Simulation summary

At the HSE level, PtS2 (platinum disulfide) [Fd-3m] shows a computed smallest direct gap of 2.210 eV.

At the GGA-PBEsol level, the ordered Cs0.6Rb0.4I (1 0 0) surface [C2/m] (7.6 Å film) shows a computed smallest direct gap of 2.770 eV.

At the HSE level, SbGaS2Te [Cc] shows a computed smallest direct gap of 1.802 eV and a hole mass (harmonic mean over directions) of 0.365 m_e.

At the HISS level, the Mg2CdZnTe4 (11-20) surface [R3m] (9.0 Å film) shows a computed smallest direct gap of 3.151 eV.

At the HSE level, the FrSnAs (10-10) surface [P63mc] (7.3 Å film) shows a computed smallest direct gap of 0.766 eV.

At the HSE level, a slab cut parallel to the (010) plane of SrWO4 (strontium tungstate) (about 12 Å thick (on the ordered crystal's own axes), with Se for the outermost O) shows a computed smallest direct gap of 2.107 eV.

According to HSE12s, NbO2 (niobium dioxide) [P21/c] has a computed smallest direct gap of 1.635 eV.

At the HSE level, SrMg2P2 [P-3m1] shows a computed smallest direct gap of 2.990 eV.

According to HSE12, the LaCuS2 (11-20) surface [P3m1] (12.1 Å film) has a computed smallest direct gap of 3.101 eV.

According to HISS, a freestanding sheet of Zr2Sn3S7Se3 [Cm] (1 layer) has a computed smallest direct gap of 2.220 eV.

At the HSE level, the Rb2PdH4 (1 0 0) surface [P42/mnm] (11.6 Å film) shows a computed smallest direct gap of 4.091 eV.

According to SCAN+rVV10, the MgCdHgTe3 (0 1 0) surface [Cm] (6.9 Å film) has a computed smallest direct gap of 1.717 eV.

According to MS-PBEl, a freestanding sheet of TiMo2S6 [Cm] (2 layers) (remark: doubtful: the gap is so narrow that the bands may be crossed or inverted) has a computed smallest direct gap of 0.227 eV.

According to HSE, the Ca2PbSnO6 (0 1 0) surface [P21/c] (11.6 Å film) has a computed smallest direct gap of 2.385 eV.

According to HISS, the ordered Cd0.75Zn0.25S (11-20) surface [R3m] (4.0 Å film) has a computed smallest direct gap of 3.650 eV.

At the r²SCAN level, the Pb6S5Te (1 0 0) surface [C2/m] (10.4 Å film) shows a computed smallest direct gap of 1.140 eV.

According to HISS+SOC, the ordered Hg0.4Zn0.6S (1 0 0) surface [Imm2] (3.9 Å film) has a computed smallest direct gap of 3.430 eV.

At the HSE level, the Sr2SnS3 (0 0 1) surface [C2/c] (4.0 Å film) shows a computed smallest direct gap of 1.567 eV.

According to GGA-PBEsol, the (010) surface of Cd2Zn3Se2Te3 [Cm] (8.6 Å film) has a computed smallest direct gap of 1.587 eV.

At the HISS level, the RbTlI2 (11-20) surface [R3m] (7.4 Å film) shows a computed smallest direct gap of 3.713 eV.

At the HSE level, the CdHg2Zn2Te5 (1 0 0) surface [I-4m2] (8.9 Å film) shows a computed smallest direct gap of 1.666 eV.

According to GGA-PBEsol, the BaMgAsH (11-20) surface [P3m1] (4.5 Å film) has a computed smallest direct gap of 1.676 eV.

According to r²SCAN+D3(BJ)-ATM, the (010) surface of Rb3Li2I5 [Immm] (12.2 Å film) has a computed smallest direct gap of 4.032 eV.

According to HSE12+SOC, a sheet of SbSeCl [R-3m] (1 layer) has a computed smallest direct gap of 2.420 eV and a hole mass (harmonic mean over directions) of 0.873 m_e.